DFT results

Mg3Ge2CN6 (C2/m) by r2SCAN (remark: doubtful: the cell and its end members may not have kept one structure) => energy relative to the composition-weighted average of MgCN₂ and MgGeN₂ in their R3̄m forms 354.6 meV per atom